When monoclinic ordered Ta0.5Nb0.5PtPd4 (C2/m, monoclinic) (+4.5% uniaxial strain along [100], other dimensions held) is calculated with vdW-DF-cx, the electronic density of states near the Fermi level (within about 0.4 eV) is 0.646 states/eV per atom.
We ran N12 on monoclinic Ni4Y3La (Cm, monoclinic) and found that its electronic density of states near the Fermi level (within about 0.4 eV) is 0.795 states/eV per atom.
When monoclinic ordered CaAuAs0.5P0.5 (Cm, monoclinic) is calculated with DFT (PBEsol), the electronic density of states near the Fermi level (within about 0.4 eV) is 0.260 states/eV per atom, the maximum zone-centre vibrational frequency of the computational cell is 344.3 cm⁻¹ and the excess enthalpy over a mechanical mixture of P-6m2 CaAuAs and P-6m2 CaAuP is -0.039 meV atom⁻¹.
We ran r²SCAN+SOC on rhombohedral VMo4ZrN6 (R3, rhombohedral) and found that its electronic density of states near the Fermi level (within about 0.4 eV) is 0.578 states/eV per atom.
We ran r2SCAN meta-GGA on B2 AlY and found that its electronic density of states near the Fermi level (within about 0.4 eV) is 0.390 states/eV per atom, its modulus of rigidity (Hill average) is 39.29 GPa, its Young's modulus E in the Hill approximation is 98.43 GPa, its elastic constant C11 is 87.22 GPa, its elastic constant C12 is 55.86 GPa and its elastic constant C44 is 71.37 GPa.
When tetragonal InV2Nb (P4/mmm, tetragonal) is calculated with r²SCAN-L, the electronic density of states near the Fermi level (within about 0.4 eV) is 0.885 states/eV per atom and the excess enthalpy over a mechanical mixture of P4/mmm Nb3In and P4/mmm V3In is 36.07 meV atom⁻¹.
When Hf5Zr3S4 (Cm) is calculated with HSE12s, the electronic density of states near the Fermi level (within about 0.4 eV) is 0.264 states/eV per atom and the excess enthalpy over a mechanical mixture of P-3m1 Zr2S and P-3m1 Hf2S is 0.541 meV atom⁻¹.
When monoclinic ordered Nb2CSe0.5S0.5Te (Cm, monoclinic) is calculated with rVV10, the electronic density of states near the Fermi level (within about 0.4 eV) is 0.299 states/eV per atom, the maximum zone-centre vibrational frequency of the computational cell is 564.2 cm⁻¹ and the excess enthalpy over a mechanical mixture of P3m1 Nb2CSTe and P3m1 Nb2CSeTe is 0.661 meV atom⁻¹.
When cubic Ni2Ta (Fd-3m, cubic) is calculated with mBEEF, the electronic density of states near the Fermi level (within about 0.4 eV) is 1.190 states/eV per atom.
When Ti5NbAl2C4 (P3m1) is calculated with DFT (PBEsol), the electronic density of states near the Fermi level (within about 0.4 eV) is 0.333 states/eV per atom, the modulus of rigidity (Hill average) is 135.5 GPa, the Young's modulus E in the Hill approximation is 322.6 GPa, the elastic constant C11 is 368.8 GPa, the elastic constant C12 is 80.81 GPa and the elastic constant C13 is 90.16 GPa.
We ran r2SCAN meta-GGA on cubic ordered Ta3Se0.5S0.5 (Pm-3, cubic) and found that its electronic density of states near the Fermi level (within about 0.4 eV) is 0.455 states/eV per atom and its maximum zone-centre vibrational frequency of the computational cell is 253.1 cm⁻¹.
When monoclinic Al4AgCuSr2Si2 (C2, monoclinic) is calculated with HSE06 hybrid DFT, the electronic density of states near the Fermi level (within about 0.4 eV) is 0.194 states/eV per atom, the modulus of rigidity (Hill average) is 52.19 GPa, the Young's modulus E in the Hill approximation is 124.9 GPa, the maximum zone-centre vibrational frequency of the computational cell is 380.1 cm⁻¹, the excess enthalpy over a mechanical mixture of Imm2 SrAgAl2Si and Imm2 SrCuAl2Si is -1.230 meV atom⁻¹ and the νH is 0.196.